Compound, Symmetry, Case, Method, Remark, Result
Sc3AuIn2, "P4/mmm, #123", -, HSE12, -, computed band gap 0.0 eV
stannite-type Ag2ZnGeS4, -, -, DFT-r2SCAN, -, hole eff. mass (directional harmonic avg.) 0.399 m₀; highest Γ-point phonon frequency of the simulation cell 374.6 1/cm
As2Te2Se, Immm, -, DFT-r2SCAN, -, theoretical density 6.043 g/cm3; average nearest-neighbor distance ⟨dNN⟩ 2.778 angstrom; lattice constant a 3.900 angstrom; b-axis lattice constant 5.814 angstrom; unit-cell parameter c 11.73 angstrom; average distance from the As site to its 6 nearest neighbors 2.825 angstrom
AlB2, "P6/mmm, #191", -, DFT-r2SCAN, -, c-axis resistivity scaling figure of merit (ρ0λ) 6.830 10⁻¹⁶ Ω m²
ZrSnO4, I-4m2, +2.4% biaxial strain in the (001) plane, DFT-PBEsol, -, V/N 14 Å³/atom
InAl2Se3, "C2/m, #12", -, rVV10, -, bulk elastic modulus 26 GPa
Cs2LiAlCl6, "Fm-3m, #225", (111) in-plane biaxial strain of +2.25%, PET-OMAD-S+D3(BJ) (machine-learned potential), -, minimum optical phonon frequency ω_min at the Γ point (imaginary modes negative) 58.03 1/cm
Rb2NaRhI6, "P-3m1, #164", -, optB88-vdW, -, formation energy from the elements -1.3 eV/atom
Ti2FeAl3, "R-3m, #166", -, DFT-PBEsol, -, computed band gap 0.0 eV
Rb2CdF4, "I4/mmm, #139", "under biaxial strain of +1.6% in the (001) plane, other dimensions fixed", MGGAC, -, computed band gap 5.1 eV
ordered Ba0.5Ca0.5SnO3, "Imm2, #44", -, rigid-ion Morse (force field), -, V/N 13 Å³/atom
ruarsite (RuAsS), "P21/c, #14", -, DFT-r2SCAN, -, minimum optical phonon frequency ω_min at the Γ point (imaginary modes negative) 143.5 1/cm
Co3NiSi8, "Pm-3m, #221", (110) in-plane biaxial strain of +1.5%, DFT-r2SCAN, -, electron-phonon resistivity at 300 K 9 micro-ohm cm
TiPdNiAl, "F-43m, #216", -, MACE-MPA-0 (machine-learned potential), -, minimum optical phonon frequency ω_min at the Γ point (imaginary modes negative) 108.6 1/cm
Zn3InAlSe3S3, P1, -, CAM-B3LYP, doubtful: it includes the strain energy of another functional's geometry, ΔH_mix relative to Zn3InAlSe6 (R3) and Zn3InAlS6 (R3) 0.570 meV/atom
HfNiCuAl, "Imm2, #44", -, MACE-MPA-0 (machine-learned potential), -, highest Γ-point phonon frequency of the simulation cell 282.5 1/cm